{"formula": "monoclinic HfO2", "sg": "P21/c", "case": "Sn on Hf's site next to interstitial Li, charge +1, atom: O with 1 Li at 2.02 Å, 1 Sn at 2.15 Å and 3 Hf at 2.25 to 2.37 Å, 2.0 Å from the defect", "xc": "r2SCAN ΔSCF", "remark": "such values missed their lab check", "O 1s core-level shift relative to the same site in the perfect crystal [eV]": 0.39, "O 1s BE shift referenced to the mean over O sites in the pristine host [eV]": 0.64, "initial-state term of ΔE_B(O 1s) (defective minus perfect crystal, same site) [eV]": 0.55, "final-state contribution to the O 1s core-level shift relative to the same site in the perfect crystal [eV]": -0.16}
{"formula": "β-Ga2O3", "sg": "C2/m", "case": "S on O's site next to interstitial Ga, charge +3, on the Ga site with 4 O at 1.84 to 1.87 Å and the O site with 3 Ga at 1.84 to 1.94 Å, atom: O with 4 Ga at 1.90 to 2.15 Å, 1.9 Å from the defect", "xc": "HSE06 ΔSCF on r2SCAN geometries", "remark": "such values missed their lab check", "O 1s core-level shift relative to the same site in the perfect crystal [eV]": 1.87, "O 1s BE shift referenced to the mean over O sites in the pristine host [eV]": 1.64}
{"formula": "amorphous oxide with a metal composition of In:Ga:Zn = 2:1:3", "case": "O atom (neighbours Ga at 1.85 Å (which has 3 O), Zn at 2.01 Å (4 O), In at 2.33 Å (5 O), In at 2.46 Å (6 O); 2.61 Å from the defect) at an O vacancy holding one H (charge -1; as H on metal; the missing O was bonded to 1 Ga and 3 Zn; nearest metals Ga at 1.8 Å, Zn at 1.9 Å, Zn at 2.5 Å, Zn at 2.9 Å and Zn at 3.3 Å)", "xc": "HSE06 ΔSCF on r2SCAN geometries", "remark": "not checked against measurements; a learned potential made the glass; it may ionize in a larger cell; metals trap two of the electrons, and in HSE06 such forms are almost never as stable as charge +1; without the cell's charged background, about 0.2 eV higher per unit of positive charge", "E_B(O 1s) − ⟨E_B(O 1s, defect-free film)⟩ [eV]": 0.27}